Computed values

According to DFT (PBEsol), H diffusion along the coincidence interface of Rh(111) with N-terminated WC-type TaN(0001) (matched at 16:13 surface cells, rotated by 13.9°, TaN strained by 1.5% and 1.5%) (remark: the same calculation in r2SCAN missed its lab check; an idealized interface) has a migration barrier of the interstitial H (along [-101]) of 0.41 eV and a migration barrier of the interstitial H (along [1-21]) of 0.41 eV.

At the RPBE level, H diffusion along the coincidence interface of Mo(110) with N-terminated wurtzite AlN(000-1) (matched at 6:5 surface cells, rotated by 19.5°, AlN strained by 1.4% and -0.6%) (remark: the same calculation in r2SCAN missed its lab check; an idealized interface) shows a migration barrier of the interstitial H (along [-111]) of 0.67 eV and a migration barrier of the interstitial H (along [1-12]) of 0.67 eV.

At the DFT (PBEsol) level, H diffusion along the coincidence interface of Cu(111) with Ta-terminated trigonal Ta2N(0001) (matched at 13:9 surface cells, rotated by 13.9°, Ta2N strained by -1.2% and -1.2%) (remark: the same calculation in r2SCAN missed its lab check; an idealized interface) shows a migration barrier of the interstitial H (along [-101]) of 0.51 eV and a migration barrier of the interstitial H (along [1-21]) of 0.51 eV.

At the DFT (r2SCAN) level, H diffusion along the coincidence interface of Ir(111) with TiN(001) (matched at 16:11 surface cells, rotated by 4.3°, TiN strained by 3.6% and 0.3%) (remark: this method missed its lab check; an idealized interface) shows a migration barrier of the interstitial H (along [-101]) of 0.32 eV and a migration barrier of the interstitial H (along [1-21]) of 0.32 eV.

At the DFT (PBEsol) level, H diffusion along the Cu(111)/Ti(0001) coincidence interface (matched at 4:3 surface cells, rotated by 30°, Ti strained by -0.6% and -0.6%) (remark: the same calculation in r2SCAN missed its lab check; an idealized interface; the defect probably lies lower away from the interface) shows a migration barrier of the interstitial H (along [-101]) of 0.35 eV and a migration barrier of the interstitial H (along [1-21]) of 0.35 eV.

At the DFT (PBEsol) level, diffusion of H along the Σ3 (111) symmetric tilt grain boundary with a [1-10] tilt axis in bcc W (remark: the same calculation in r2SCAN missed its lab check) shows a migration barrier of the interstitial H (along [1-10]) of 0.81 eV and a migration barrier of the interstitial H (along [11-2]) of 0.81 eV.

According to RPBE, H diffusion along the coincidence interface of Rh(111) with bcc Ta(110) (matched at 6:5 surface cells, rotated by 19.5°, Ta strained by -0.4% and -2.4%) (remark: the same calculation in r2SCAN missed its lab check; an idealized interface; the defect probably lies lower away from the interface) has a migration barrier of the interstitial H (along [-101]) of 0.41 eV and a migration barrier of the interstitial H (along [1-21]) of 0.41 eV.